Computed values

HSE run on one N atom replacing one O atom in amorphous Ga-Zn oxide (Ga:Zn atomic ratio 5:1), on a threefold O site with Ga neighbors at 1.84, 1.86 and 2.01 Å in the pristine host, Fermi energy at the conduction band edge, with respect to ½N2 and ½O2 (remark: a learned potential made the glass; not checked against measurements, and a related check on crystals missed; a single hole may be bound too weakly; one site in one model; may include the glass's own relaxation) finished: formation energy (charge 0) = 4.56 eV
optB88-vdW//rev-vdW-DF2 run on CH3CCH2 adsorbed on Al/Cu-terminated θ-CuAl2(101) (remark: the same calculation in rev-vdW-DF2 missed its lab check) finished: formation energy (against CH4(g) and H2(g)) = 2.48 eV
HISS run on Sn-on-In substitutional defect near the amorphous HfO2/amorphous In3GaZn2O8 heterointerface, 0.9 Å into the amorphous In3GaZn2O8 from interface 2, at a site bonded to 6 O, Fermi level at the VBM of amorphous In3GaZn2O8, against grey Sn and tetragonal In (remark: one site in one model; a hybrid's energy for a metal is a doubtful reference; not checked against measurements) finished: formation energy (charge +1) = -2.50 eV
rev-vdW-DF2 run on CH3CCH2 on Hf/N-terminated HfN(100) (remark: this method missed its lab check) finished: formation energy (against CH4(g) and H2(g)) = 2.44 eV
r²SCAN run on Al vacancy near the interface of Si3N4 on polar Al0.25Ga0.75N surfaces, 1.4 Å into the Al0.25Ga0.75N from interface 2, the N face, (000-1), of Al0.25Ga0.75N against Si3N4, at a site bonded to 4 N, Fermi level at the VBM of Al0.25Ga0.75N, against fcc Al (remark: one site in one model; includes a wider rearrangement of the stack; a broken-symmetry spin state; not checked against measurements) finished: formation energy (charge 0) = 8.54 eV
r²SCAN run on self-trapped holes (a peroxide at charge +2) in amorphous Ga-Zn oxide (Ga:Zn = 1:1), on atoms at most a few Å from an O site at the VB maximum, starting bond distances to Ga/Zn/Zn = 1.85/1.92/2.04 Å, E_C − E_F = 0, ref. perfect film (remark: a learned potential made the glass; not checked against measurements, and a related check on crystals missed; a single hole may be bound too weakly; one site in one model; a lower form of another sort isn't counted; the holes would rather be in the valence band) finished: formation energy (charge +1) = 1.98 eV
optB88-vdW//rev-vdW-DF2 run on Rh(PF3) on Rh(100) (remark: the same calculation in rev-vdW-DF2 missed its lab check; a ligand is bound by another atom than usual) finished: formation energy (against Rh(s), HF(g), PH3(g) and H2(g)) = -2.47 eV
rev-vdW-DF2 run on H adsorbed on the Co/Si-terminated (100) surface of CoSi with 5.1 preadsorbed P atoms per nm², surface cell area 1.56 nm² (remark: this method missed its lab check on clean surfaces) finished: formation energy (against H2(g)) = -0.19 eV
RPBE//rev-vdW-DF2 run on ScBr2 on a ScSi(010) surface terminated by both Sc and Si atoms (indexed with c < a < b) (remark: the same calculation in rev-vdW-DF2 missed its lab check) finished: formation energy (against Sc(s), HBr(g) and H2(g)) = -4.55 eV
RPBE//rev-vdW-DF2 run on H adsorbed on the Al/Sc-terminated (111) surface of Al3Sc with 6.0 preadsorbed I atoms per nm², surface cell area 1.16 nm² (remark: the same calculation in rev-vdW-DF2 missed its lab check on clean surfaces) finished: formation energy (against H2(g)) = -0.13 eV, change in adsorption energy from the clean surface (positive if weaker) = 0.18 eV
optB88-vdW//rev-vdW-DF2 run on HCO adsorbed on Ru(10-15) already carrying 8.9 CO adsorbates per square nanometre, surface cell area 1.35 nm² (remark: the same calculation in rev-vdW-DF2 missed its lab check on clean surfaces; the layer rearranges into a higher form than its reference, and a lower one may exist; the search may have missed a lower arrangement of the layer) finished: formation energy (against CH4(g), H2O(g) and H2(g)) = 1.57 eV, change in adsorption energy from the clean surface (positive if weaker) = 0.86 eV
HISS run on O interstitial near the interface of SiO2 on both c-plane faces of 4H-SiC (model no. 3), 2.8 Å into the amorphous SiO2 from interface 1, the Si face, (0001), of 4H-SiC against SiO2, bonded to 2 Si at charge 0, bonded to 2 Si at charge -2, Fermi level at the VBM of 4H-SiC, against O2 molecules (remark: one site in one model; not checked against measurements) finished: formation energy (charge -1) = 3.31 eV, formation energy (charge -2) = 5.80 eV
r2SCAN+rVV10//rev-vdW-DF2 run on adsorbed CH2CHCH on RhAl(110) (mixed Al/Rh termination, I precoverage 3.0 nm⁻²), surface cell area 1.01 nm² (remark: the same calculation in rev-vdW-DF2 missed its lab check on clean surfaces) finished: formation energy (against CH4(g) and H2(g)) = 3.38 eV, change in adsorption energy from the clean surface (positive if weaker) = -0.07 eV
HSE run on interstitial H in amorphous In-Ga-Zn oxide (In:Ga:Zn = 2:1:3), mean over 5 sites with 1 In + 1 Zn around the site, Fermi level at the conduction band minimum, against ½H2 (remark: a learned potential made the glass; not checked against measurements) finished: formation energy (charge -1, counting only the hydride at -1) = 1.09 eV
r²SCAN run on an As vacancy near the interface of Al2O3 on As-terminated GaAs(001), 0.7 Å into the GaAs from interface 1, the upper As-terminated (001) face of GaAs against Al2O3, at a site bonded to 2 Al + 2 Ga, Fermi level at the VBM of GaAs, against grey As (remark: one site in one model; the carrier is trapped on other atoms nearby; not checked against measurements) finished: formation energy (charge -2) = 4.35 eV
optB88-vdW//rev-vdW-DF2 run on atomic H adsorbed on Ir(211) precovered with 2.2 acac per nm², 1.82 nm² cell, acac: acetylacetonate (remark: the same calculation in rev-vdW-DF2 missed its lab check on clean surfaces) finished: formation energy (against H2(g)) = -0.41 eV